Simulation summary

DFT-r2SCAN run on O4SnZr (Pca21, No. 29) finished: magnetic moment per atom = 0.00 μB/atom
DFT-r2SCAN run on CaHHgRh (P-6m2, No. 187) finished: magnetic moment per atom = 0.00 μB/atom
r2SCAN+rVV10 run on LiTe (Imm2) finished: magnetic moment per atom = 0.00 μB/atom
DFT-r2SCAN run on HgCd(SCN)4 (I-4) finished: magnetic moment per atom = 0.00 μB/atom
DFT-r2SCAN run on MoNbS2Se (P-1, No. 2) finished: magnetic moment per atom = 0.00 μB/atom
DFT-r2SCAN run on Mo3S10TaTi (Cm, No. 8) finished: magnetic moment per atom = 0.02 μB/atom
r2SCAN+rVV10 run on Be2H8MgSr (P-3, No. 147) finished: magnetic moment per atom = 0.00 μB/atom
r2SCAN+rVV10 run on yttrium metaborate (YB3O6) (Pbcn, No. 60) finished: magnetic moment per atom = 0.00 μB/atom
DFT-r2SCAN run on PrOs2Si2 (I4/mmm) (remark: 4f moments left out) finished: magnetic moment per atom = 0.00 μB/atom
DFT-HSE06 run on copper zinc silicon sulfide (Cu2ZnSiS4) (Pmn21, No. 31) finished: magnetic moment per atom = 0.00 μB/atom
r2SCAN+D4 run on titanium nitride fluoride (TiNF) (P4/nmm, No. 129) finished: magnetic moment per atom = 0.00 μB/atom
r2SCAN+rVV10 run on As2K5Pd2 (Cmcm, No. 63) finished: magnetic moment per atom = 0.00 μB/atom